DFT results

formula & space group & system & method & result \\
\hline
LiMg$_{5}$NiScO$_{8}$ & P4/mmm & - & r²SCAN+U & volume per atom 9.4 A^3/atom \\
EuSn(BO3)2 & R-3 & - & HSE & computed band gap 1.66 eV \\
Ti4NbN5 & P63/mmc & - & r²SCAN & net magnetization 0.00 μ_B/atom \\
NaCa$_{2}$NiCl$_{3}$ & P4/mmm & neutral vacant chlorine site, in the chlorine-rich limit & r²SCAN+rVV10 & formation energy E$_{f}$ 4.44 eV \\
Ta$_{2}$VO$_{3}$(AsO$_{4}$)$_{3}$ (010) surface & P2/c & - & r²SCAN+rVV10 & semi-local DFT ionization potential (IP) 9.61 eV; electron affinity at the semilocal level 7.31 eV \\
ZnB4O7 & Cmcm & gap: G0W0, wavelength: 193, thickness: 500 & an independent-particle absorption spectrum (r²SCAN, shifted to G0W0's gap) & computed offset of the absorption edge above E$_{g}$ 0.75 eV; refractive index n (λ = 193 nm) 1.77; double refraction for 193 nm light 0.027 \\
BiPtTe & Pca21 & (010) surface & the study of adsorption in BEEF-vdW (on RPBE's structures) & BEEF-vdW error estimate for E$_{ads}$(H) 0.11 eV; BEEF-vdW ensemble standard deviation of the CO adsorption energy 0.13 eV; Bayesian error estimate (BEEF-vdW) for the difference in hydrogen and CO adsorption energies 0.10 eV \\
CsBiTe$_{2}$ & C2/c & - & r²SCAN+rVV10 & D$_{calc}$ 5.18 g/cm^3; E$_{compound}$ − E$_{competing}$ phases 95 meV atom⁻¹; cohesive energy per atom 2.73 eV atom⁻¹ \\